Simulation summary

dialuminum trisulfide (Al2S3) (space group No. 8) | HLE16 | reciprocal of the direction-averaged inverse hole effective mass: 1.579 m0
(010)-oriented LiSrAs surface (space group No. 62), 11.2 Å thick film | r2SCAN+rVV10 | VBM depth below vacuum: 3.11 eV
FePd2Zn (space group No. 123) | PBEsol+DMFT | calculated E_g: 0.00 eV
lanthanum yttriate (LaYO3) (space group No. 148) | DFT-HSE06 | bulk modulus: 128 GPa